optPBE-vdW predicts that neutral Ru on the Ni site in RuIr6Ni (P4/mmm) (32-atom supercell, referenced to the pure elements) (remark: doubtful: it includes the strain energy of another functional's geometry) has a formation energy E_f of -0.11 eV. r²SCAN gives the (100) surface of Mg5In2Ga (I4/mmm) (11.1 Å film) (remark: doubtful) a DOS within ~0.2 eV of EF of 0.436 states/eV per atom. HSEsol gives the (11-20) surface of Ti3MoC4 (R-3m) (4.6 Å film) a computed band gap of 0.00 eV. r²SCAN predicts that neutral Pt on the Cu site (site 1 of 2) in PtCu6Zn (P4/mmm) (supercell size: 32 atoms) has a mean outward NN displacement Δr around the defect of 0.037 Å and a greatest distance moved by any host atom of 0.065 Å. rVV10 gives a sheet of UNI (P4/nmm) (2 layers) a cleavage energy Ecl of 0.37 J/m². r²SCAN gives In3Ga2N2Sb3 (C2) a cell length a of 12.66 Å, a lattice constant b of 5.778 Å, a unit-cell edge length c of 8.881 Å, a D_calc of 6.218 g/cm3, a mean nearest-neighbor separation of 2.245 Å and an angle β between the conventional lattice vectors a and c of 133.8 degrees. HSE06 predicts that TaRh2(010) surface (Cmmm) (6.0 Å slab) has a DOS within ~0.2 eV of EF of 0.278 states/eV per atom. HSE06 predicts that ScAgSnS4 (Imma) has an average volume per atom of 22.3 A^3/atom.